Task: estimate the SevenNet-l3i5 (machine-learned potential) result for AlBInSb3 (Cm, No. 8).
Answer: formation energy per atom 0.2 eV atom⁻¹

Q: What does r2SCAN give for Mg2CuAl (P4mm)?
A: The formation energy per atom is -0.1 eV atom⁻¹.

Task: estimate the PBEsol result for BCo6Si2 (P-62m, No. 189).
Answer: formation energy per atom -0.4 eV atom⁻¹

Task: estimate the HSE06 result for Ag3Hf3HgMg2Ti3 (Cmm2, No. 35).
Answer: formation energy per atom -0.1 eV atom⁻¹

Task: estimate the LDA result for MnPdTe2 (R3m) (remark: doubtful: it includes the strain energy of another functional's geometry).
Answer: formation energy per atom 0.0 eV atom⁻¹

Q: What does HSE06 give for GaLa5Se4 (I4/m, No. 87) (remark: doubtful: it includes the strain energy of another functional's geometry)?
A: The formation energy per atom is -1.9 eV atom⁻¹.

Task: estimate the BEEF-vdW result for potassium hexabromoiridate (K2IrBr6) (Fm-3m, No. 225) (remark: doubtful: it includes the strain energy of another functional's geometry).
Answer: formation energy per atom -1.1 eV atom⁻¹

Task: estimate the r²SCAN+SOC result for AsS5ScY5 (P1, No. 1).
Answer: formation energy per atom -2.2 eV atom⁻¹

Q: What does PET-OMAD-S (machine-learned potential) give for AgCuLaY (F-43m, No. 216)?
A: The formation energy per atom is -0.2 eV atom⁻¹.

Task: estimate the PBEsol result for Al2Au2Sr (P4/nmm, No. 129).
Answer: formation energy per atom -0.7 eV atom⁻¹

Task: estimate the HSE06 result for CHf2Ru6 (Fm-3m, No. 225) (remark: doubtful: it includes the strain energy of another functional's geometry).
Answer: formation energy per atom -0.5 eV atom⁻¹

Task: estimate the PBEsol result for NbV4Fe5 (P4/mmm).
Answer: formation energy per atom -0.2 eV atom⁻¹

Q: What does r2SCAN give for O9S2U (P-1, No. 2)?
A: The formation energy per atom is -2.0 eV atom⁻¹.

Q: What does r²SCAN+rVV10 give for F5GeSb (P1, No. 1)?
A: The formation energy per atom is -2.4 eV atom⁻¹.

Task: estimate the r²SCAN+rVV10 result for Hf2VSe6 (R-3) (remark: doubtful: it includes the strain energy of another functional's geometry).
Answer: formation energy per atom -1.3 eV atom⁻¹

Task: estimate the SevenNet-0 (machine-learned potential) result for La2YSc (R3m).
Answer: formation energy per atom 0.1 eV atom⁻¹

Task: estimate the HSE06 result for Co6HfSi6 (P6/mmm, No. 191) (remark: doubtful: it includes the strain energy of another functional's geometry).
Answer: formation energy per atom -0.3 eV atom⁻¹

Task: estimate the r²SCAN+SOC result for Y3PtAu2In3 (P-62m) (remark: doubtful: it includes the strain energy of another functional's geometry).
Answer: formation energy per atom -1.0 eV atom⁻¹

Task: estimate the optB88-vdW result for La4Ni3Pt (Pmm2, No. 25) (remark: doubtful: it includes the strain energy of another functional's geometry).
Answer: formation energy per atom -0.6 eV atom⁻¹

Q: What does optB88-vdW give for AgAu3Sn (C2/c, No. 15) (remark: doubtful: it includes the strain energy of another functional's geometry)?
A: The formation energy per atom is 0.0 eV atom⁻¹.

Task: estimate the vdW-DF2 result for Bi10La6NbTi (P-31m, No. 162) (remark: doubtful: it includes the strain energy of another functional's geometry).
Answer: formation energy per atom -0.6 eV atom⁻¹

Q: What does r2SCAN give for Ca9TeSe2C9 (P-62m)?
A: The formation energy per atom is -0.8 eV atom⁻¹.

Q: What does SOGGA give for CdHgSeTe (Cm, No. 8)?
A: The formation energy per atom is -0.3 eV atom⁻¹.

Q: What does PBEsol give for K2PdF3Br (Amm2)?
A: The formation energy per atom is -1.9 eV atom⁻¹.